ωB97X-D3(BJ) run on the gas-phase protolysis Sn(CH3)3Cl + HCl → Sn(CH3)2Cl2 + CH4 finished: r(Sn–C) of the reacting bond in the first reactant = 2.12 Å, MBO of the reacting Sn–C bond in reactant 1 = 1.05, Hirshfeld stockholder charge of the first reactant's tin atom = 0.54 e, separation between the H and Cl atoms of the second reactant's reacting bond = 1.28 Å, Mayer bond index for the H-Cl bond that reacts in the second reactant = 0.99